orthorhombic NaCa2ReN4 [Pmn21, No. 31] by r²SCAN -> ⟨V_Bader⟩(Na) 9.3 Å3, ⟨V_Bader⟩(Ca) 13.5 Å3, ⟨V_Bader⟩(Re) 13.3 Å3, ⟨V_Bader⟩(N) 20.2 Å3
rhombohedral KTl2MoCl6 [R-3m, No. 166] by r2SCAN+U+rVV10 -> ⟨V_Bader⟩(K) 21.1 Å3, ⟨V_Bader⟩(Tl) 32.6 Å3, ⟨V_Bader⟩(Mo) 13.7 Å3, ⟨V_Bader⟩(Cl) 30.1 Å3
orthorhombic Ni4PtGa3 [Pmma, No. 51] by r²SCAN -> ⟨V_Bader⟩(Ni) 11.3 Å3, ⟨V_Bader⟩(Pt) 17.7 Å3, ⟨V_Bader⟩(Ga) 11.7 Å3
LiEuBi [Pnma] by r2SCAN+rVV10 -> ⟨V_Bader⟩(Li) 4.0 Å3, ⟨V_Bader⟩(Eu) 23.7 Å3, ⟨V_Bader⟩(Bi) 53.5 Å3
Cu2MnV3(PO4)6 [P1] by r2SCAN+U -> ⟨V_Bader⟩(Cu) 11.6 Å3, ⟨V_Bader⟩(Mn) 7.6 Å3, ⟨V_Bader⟩(V) 6.9 Å3, ⟨V_Bader⟩(P) 2.8 Å3, ⟨V_Bader⟩(O) 14.9 Å3
monoclinic Sr3Mg2P4 [C2/m, No. 12] by r²SCAN -> ⟨V_Bader⟩(Sr) 19.6 Å3, ⟨V_Bader⟩(Mg) 6.6 Å3, ⟨V_Bader⟩(P) 37.2 Å3
trigonal YAlIrO6 [P-31c, No. 163] by r²SCAN -> ⟨V_Bader⟩(Y) 12.8 Å3, ⟨V_Bader⟩(Al) 3.1 Å3, ⟨V_Bader⟩(Ir) 10.5 Å3, ⟨V_Bader⟩(O) 13.2 Å3
hexagonal Y166 [P6/mmm, No. 191] by r²SCAN -> ⟨V_Bader⟩(Y) 16.5 Å3, ⟨V_Bader⟩(Mn) 14.5 Å3, ⟨V_Bader⟩(Sn) 25.4 Å3